formula; symmetry; system; method; calculated Eg [eV]; measured
SnNa4S4; P-42_1c; +2% uniaxial strain along [110], other dimensions held; PBE; 2.08; unstrained SnNa4S4 (tetragonal, second modification): band gap = 3.25 eV
TaLuO4; P-4m2; -; PBE0@PBE; 5.23; -
AlAs; P6_3mc; on the lattice of AlP; HSE06@PBE; 2.33; unstrained AlAs (F-43m): band gap = 2.16 eV (298 K)
Ga7AlPAs7; Cm; -; HSE06@PBE; 1.13; -
CdSbSnI; Pmmn; at 2 GPa; PBE+D3(BJ); 0.00; -
SnPbS2; -; isolated sheet, +1.5% biaxial strain in its plane; HSE06@PBE; 2.04; -
LiKSe2; P6_3/mmc; -; PBEsol; 0.72; -
AlGa2SbAs2; Pm; -; GW (G0W0 from PBEsol); 0.88; -
NbTaO5; Cmcm; -; PBE; 1.33; -
HfSSe; -; isolated sheet, on the lattice of PtSSe; HSE06; 1.24; -
ZrAlN2; R-3m; -; PBEsol; 0.00; -
VSbO2Se2; Cmmm; -; PBE; 0.00; -
Si5C; I-4m2; -2% uniaxial strain along [001]; r2SCAN; 0.00; -
W4S3Se5; P3m1; -; HSE06@PBE; 1.20; -
Al2Cu2Ag2Au3; P3m1; at 6 GPa; PBEsol; 0.00; -
AlTlF4; P4/mmm; -1.5% uniaxial strain along [001]; HSE06@PBE; 5.46; -
BCT-ZnO; -; -1.5% uniaxial strain along [100]; HSE06@PBE; 2.61; unstrained ZnO (hexagonal, P63mc): band gap = 3.3 eV
SnTiBa2O6; Fm-3m; at 3 GPa; r2SCAN; 3.50; -
HfSn2GeN4; Cm; +3.6% shear strain between [100] and [010]; HSE06@PBE; 1.92; -
Ga3In3NAs5; Pm; -1.6% uniaxial strain along [001]; LDA; 0.00; -
Al3In3N4Sb2; P3m1; -; HSE06; 0.00; -
BiTl3Cl6; Fm-3m; -; HSE06@PBE; 2.15; -
Sn2CdMgO6; R3; -; HSE06@PBE; 3.11; -
K10N3I; P-6m2; +3.6% uniaxial strain along [0001]; revPBE; 0.00; -